First-principles data

Within DFT-r2SCAN, La2Ti2O7 [Cmc21] is found to have a depth of the electron polaron state below the conduction band minimum of 0.84 eV, a stabilization energy due to electron self-trapping of 0.29 eV and an E_CBM − E_level for an electron self-trapped on titanium of 0.84 eV. Sr2GaTaO6 [I4/m] was studied in DFT-r2SCAN, where its depth of the electron polaron state below the conduction band minimum equals 1.59 eV, its stabilization energy due to electron self-trapping equals 0.56 eV and its self-trapping energy of a metal- or metalloid-centered electron polaron equals 0.56 eV.